Calculated properties

Q: What does optB88-vdW//r2SCAN+rVV10 give for the reaction HfCp(NMe2)3 → C11H22HfN3* + H* (by C-H scission; HfCp(NMe2)3 = (cyclopentadienyl)tris(dimethylamido)hafnium) at a full inhibitor layer of ethanethiol (bound by EtSH → C2H5S* + ½ H2; 6.3 per nm²) on bare ruthenium(0001) (1.57 nm² cell) (remark: not checked against measurements; a product has no bond to the surface, and might desorb)?
A: The reaction energy from the separated reactants to the adsorbed products is 0.62 eV.